[r²SCAN+rVV10 on rescaled rev-vdW-DF2 geometries] atomic F adsorbed as a layer on the Al-terminated (100) face of NiAl, 4.5 F/nm² (remark: the same calculation in rev-vdW-DF2 missed its lab check on pure metals; the clean slab may be magnetic; metastable, as a structure with another adatom moved lies lower): mean adsorption energy per F atom (F taken from gaseous HF minus ½ H2, negative if exothermic) = -2.24 eV
[RPBE on rescaled rev-vdW-DF2 geometries] a layer of atomic F on the ferromagnetic Co(0001) surface, 10.5 F atoms/nm² (remark: the same calculation in rev-vdW-DF2 missed its lab check on pure metals; metastable, as a structure with another adatom moved lies lower): mean adsorption energy per F atom (F taken from gaseous HF minus ½ H2, negative if exothermic) = -0.14 eV
[rev-vdW-DF2] a layer of atomic F on the Si-terminated tetragonal WSi2(112) surface, 4.8 F atoms/nm² (remark: this method missed its lab check on pure metals): mean adsorption energy per F atom (F taken from gaseous HF minus ½ H2, negative if exothermic) = -1.71 eV